Calculated properties

An O atom (neighbours Zn at 2.07 Å (which has 4 O), Zn at 2.07 Å (4 O), In at 2.09 Å (4 O), In at 2.21 Å (5 O); 2.73 Å from the defect) at an O vacancy (charge +2; the missing O was bonded to 2 In, 1 Ga and 1 Zn; nearest metals Zn at 1.9 Å, Ga at 2.0 Å, In at 2.3 Å, In at 3.1 Å and In at 3.6 Å) in a-InGaZnO4 (low density, 5.24 g/cc) was studied in HSE06 on r2SCAN geometries (remark: such values missed their lab check; a learned potential made the glass; includes a lasting rearrangement of the glass; the sign means little, as η is near 1), where its ¹⁷O quadrupolar coupling constant C_Q equals -2.51 MHz and its asymmetry η_Q of the quadrupole coupling tensor equals 0.94.